| Crystal | Symmetry | System | Theory | Remark | Surface energy [J/m2] |
|---|---|---|---|---|---|
| Zr5MoRh4 | P4/mmm | (110) surface, 4.7 Å film | vdW-DF2 | doubtful: it includes the strain energy of another functional's geometry | 1.44 |
| NaRuPb2O6(001) | P2_1/c | 12.1 Å film | SevenNet-l3i5 (machine-learned potential) | - | 0.39 |
| Mn2Ni4Zn3 | C2/m | (001) surface, 7.4 Å film | MACE-MPA-0 (machine-learned potential) | - | 1.41 |
| Ti2NbSb(110) | P4/mmm | 7.3 Å film | MACE-MPA-0 (machine-learned potential) | - | 1.30 |
| Cd5Se4Te(100) | I-4 | 9.7 Å film | LDA | doubtful: it includes the strain energy of another functional's geometry | 0.69 |
| CdZnO2(010) | Cmc2_1 | 12.6 Å film | HSE06 | - | 1.06 |
| HfPdZn4 | P4/mmm | (110) surface, 10.6 Å film | LDA | doubtful: it includes the strain energy of another functional's geometry | 1.93 |
| Fe3Co2Ni(110) | P4mm | 5.2 Å film | MEAM (force field) | - | 2.20 |
| Sc3SnO | P4/mbm | (100) surface, 12.3 Å film | r²SCAN+rVV10 | - | 1.48 |
| Bi4S5Se(010) | C2/m | 6.1 Å film | PBEsol+D3 | doubtful: it includes the strain energy of another functional's geometry | 0.54 |
| BaH2TeO2F4(100) | Pmn2_1 | 8.2 Å film | PBEsol | - | 0.20 |
| Ti5ZnSb2(101) | I4/mcm | 11.4 Å film | OFR2 | doubtful: it includes the strain energy of another functional's geometry | 1.65 |
| wolframite-type ZnMoO4(110) | - | 7.2 Å film | r2SCAN | - | 0.67 |
| RhPt(001) | P4/nmm | 7.7 Å film | PET-MAD-S 1.6 (machine-learned potential) | - | 1.71 |
| Cu5Al4 | I4/mmm | (110) surface, 16.7 Å film | r²SCAN+rVV10 | - | 1.71 |
| Ca2SnO4(100) | Pbam | 5.7 Å film | r2SCAN | - | 1.77 |
| MgScRhPt(110) | F-43m | 8.9 Å film | r2SCAN | - | 1.55 |
| Rb2NbO3F(100) | I4mm | 6.0 Å film | r²SCAN+D3(BJ) | - | 0.89 |
| In6N3PAs2(10-10) | P31m | 17.3 Å film | HSE06 | doubtful: it includes the strain energy of another functional's geometry | 0.04 |
| Ba2SrSn2Sb4(010) | C2/m | 8.0 Å film | r²SCAN+rVV10 | - | 0.57 |
| Ta4GeSi(101) | P4/mcc | 7.9 Å film | PET-OMat-S (machine-learned potential) | - | 2.28 |
| Cd2SSe | Pmmn | (100) surface, 9.7 Å film | LDA | doubtful: it includes the strain energy of another functional's geometry | 0.78 |
| Au5Ag2In3(001) | C2/c | 5.2 Å film | HSE06 | doubtful: it includes the strain energy of another functional's geometry | 0.66 |
| Fe7GaAl4(10-10) | P-3m1 | 10.5 Å film | HSE06 | doubtful: it includes the strain energy of another functional's geometry | 1.87 |
| VMoRu(100) | P4/nmm | 4.5 Å film | r²SCAN+D3(BJ) | doubtful | 3.64 |
| FeCo2Pt(110) | P4mm | 7.4 Å film | optB86b-vdW | doubtful: it includes the strain energy of another functional's geometry | 2.63 |
| SnHgS2(11-20) | P-3m1 | 3.6 Å film | rev-vdW-DF2 | - | 0.27 |
| TiAl2(10-10) | P6_3/mmc | 8.8 Å film | BEEF-vdW | doubtful: it includes the strain energy of another functional's geometry | 1.64 |
| GaAlPAs(11-20) | P3m1 | 3.9 Å film | MS2 | doubtful: it includes the strain energy of another functional's geometry | 0.68 |
| MnRhTe(110) | F-43m | 6.4 Å film | r2SCAN | doubtful: it includes the strain energy of another functional's geometry | 0.93 |
| CoPd5(100) | Cmmm | 5.7 Å film | PBEsol | - | 1.99 |
| HfNb2Ga2(100) | P4/mbm | 7.0 Å film | HSE06 | doubtful: it includes the strain energy of another functional's geometry | 2.68 |